Computed values

Formula & Symmetry & Case & Method & Remark & Result \\
\hline
PdLaSi & P6$_3$/mmc, #194 & (11-20) surface, t$_{film}$ = 8.4 Å & r²SCAN & - & density of states within about 0.2 eV of the Fermi level 0.941 states/eV per atom \\
Pd$_4$MnTi$_3$ & P4/mmm, #123 & (110) surface, t$_{film}$ = 4.4 Å & GGA-PBEsol & doubtful & density of states within about 0.2 eV of the Fermi level 0.996 states/eV per atom; spin polarisation near the Fermi level -24.17 %; largest spin moment on one atom 1.852 μB \\
PdIn2 & Fm-3m & (111) surface, 14.7 Å film & r2SCAN+D3(BJ) & - & density of states within about 0.2 eV of the Fermi level 0.361 states/eV per atom \\
RuHfSi & Pnma, #62 & (100) surface, t$_{film}$ = 6.4 Å & r2SCAN+D3(BJ)-ATM & - & density of states within about 0.2 eV of the Fermi level 0.821 states/eV per atom \\
AlZnCa & Imm2, #44 & (100) surface, t$_{film}$ = 4.5 Å & r2SCAN+D4 & doubtful & density of states within about 0.2 eV of the Fermi level 0.564 states/eV per atom \\
In$_2$ZnAg$_4$ & C2/m, #12 & (100) surface, t$_{film}$ = 5.8 Å & optB88-vdW & doubtful & density of states within about 0.2 eV of the Fermi level 0.419 states/eV per atom \\
AlZn$_2$PdPt$_2$Ti$_3$ & Amm2, #38 & - & r²SCAN & - & density of states within about 0.2 eV of the Fermi level 0.585 states/eV per atom \\
AuLaAs & P6$_3$/mmc, #194 & - & N12 & - & density of states within about 0.2 eV of the Fermi level 0.982 states/eV per atom \\
Al$_6$CuNiPt$_2$ & Cm, #8 & (010) surface, t$_{film}$ = 6.2 Å & r2SCAN+rVV10 & doubtful & density of states within about 0.2 eV of the Fermi level 0.391 states/eV per atom \\
In$_3$Cu$_2$RhMg$_3$ & - & (10-10)-oriented film, thickness: approx. 13 Å, indexing: ordered cell, substitution: Hg for outermost In & r²SCAN & - & density of states within about 0.2 eV of the Fermi level 0.403 states/eV per atom \\
Cu$_5$Au$_6$Ni & Immm, #71 & (001) surface, t$_{film}$ = 6.0 Å & HSE & - & density of states within about 0.2 eV of the Fermi level 0.346 states/eV per atom \\
IrV$_2$Te$_6$ & C2/m, #12 & (010) surface, t$_{film}$ = 7.9 Å & HSE & - & density of states within about 0.2 eV of the Fermi level 0.198 states/eV per atom; spin polarisation near the Fermi level 32.26 %; largest spin moment on one atom 2.205 μB \\
Co$_8$N & Fm-3m, #225 & (111) surface, t$_{film}$ = 8.2 Å & HSE & doubtful: the cells may be in different spin or electronic states, so their differences needn't come from the stated change & density of states within about 0.2 eV of the Fermi level 0.140 states/eV per atom; spin polarisation near the Fermi level 60.58 %; largest spin moment on one atom 2.223 μB \\
CaPdZn2Ge & Imm2 & (100) surface, 6.2 Å film & r²SCAN & doubtful: the cell's symmetry or starting geometry may have kept it from a lower structure & density of states within about 0.2 eV of the Fermi level 0.441 states/eV per atom \\
Cu$_2$Ag$_3$Co & P3m1, #156 & (11-20) surface, t$_{film}$ = 4.1 Å & GGA-PBEsol & doubtful & density of states within about 0.2 eV of the Fermi level 0.565 states/eV per atom \\
Sn$_4$Al$_2$Sr$_3$ & C2/m, #12 & (010) surface, t$_{film}$ = 6.8 Å & r²SCAN & - & density of states within about 0.2 eV of the Fermi level 0.385 states/eV per atom \\
Nb$_5$Ta$_2$ & R-3m, #166 & (0001) surface, t$_{film}$ = 6.6 Å & r2SCAN+SOC & - & density of states within about 0.2 eV of the Fermi level 1.072 states/eV per atom \\
PtRu$_4$ & P6$_3$/mmc, #194 & (10-10) surface, t$_{film}$ = 9.4 Å & rMS-RPBEl & - & density of states within about 0.2 eV of the Fermi level 1.249 states/eV per atom \\
NiPd$_5$ & P4/mmm, #123 & - & HISS & - & density of states within about 0.2 eV of the Fermi level 0.393 states/eV per atom; spin polarisation near the Fermi level -58.87 %; largest spin moment on one atom 1.468 μB \\
Ti2Se & C2/m & (110) surface, 9.8 Å film & HSE & - & density of states within about 0.2 eV of the Fermi level 0.491 states/eV per atom \\
RhIr$_8$ & I4/mmm, #139 & (100) surface, t$_{film}$ = 12.2 Å & r²SCAN & - & density of states within about 0.2 eV of the Fermi level 1.208 states/eV per atom \\
PdBaGe$_2$ & R-3m, #166 & (11-20) surface, t$_{film}$ = 8.6 Å & WC & doubtful & density of states within about 0.2 eV of the Fermi level 0.593 states/eV per atom \\
PtFe$_3$ & R-3m, #166 & (0001) surface, t$_{film}$ = 3.4 Å & r²SCAN & - & density of states within about 0.2 eV of the Fermi level 0.542 states/eV per atom; spin polarisation near the Fermi level -40.49 %; largest spin moment on one atom 3.171 μB \\
BaMnIrAs2 & I-4m2 & (100) surface, 3.9 Å film & r²SCAN & not the ground state & density of states within about 0.2 eV of the Fermi level 0.365 states/eV per atom; largest spin moment on one atom 4.055 μB \\
Hf$_2$CBi & P6$_3$/mmc, #194 & (11-20) surface, t$_{film}$ = 3.4 Å & AM05 & - & density of states within about 0.2 eV of the Fermi level 0.353 states/eV per atom \\
CaNiAl & - & (010) film, about 8 Å thick (on the ordered crystal's own axes), with Pd for the outermost Ni & r²SCAN & - & density of states within about 0.2 eV of the Fermi level 0.378 states/eV per atom \\
SrZnGa2Sn & Imm2 & (100) surface, 8.9 Å film & HISS & doubtful & density of states within about 0.2 eV of the Fermi level 0.289 states/eV per atom \\
Ru$_3$W & I4/mmm, #139 & (100) surface, t$_{film}$ = 3.8 Å & TM & - & density of states within about 0.2 eV of the Fermi level 1.626 states/eV per atom \\
Cu$_7$Pt$_3$ & C2/m, #12 & - & r²SCAN & - & density of states within about 0.2 eV of the Fermi level 0.392 states/eV per atom \\
Ag$_5$Pd$_2$ & C2/c, #15 & (001) surface, t$_{film}$ = 11.0 Å & HSE & doubtful & density of states within about 0.2 eV of the Fermi level 0.229 states/eV per atom \\
Mg2NiAg & Fm-3m & (110) surface, 8.9 Å film & HLE17 & - & density of states within about 0.2 eV of the Fermi level 0.404 states/eV per atom \\
SnLa & Cmcm, #63 & (001) surface, t$_{film}$ = 11.0 Å & HSE & - & density of states within about 0.2 eV of the Fermi level 0.613 states/eV per atom \\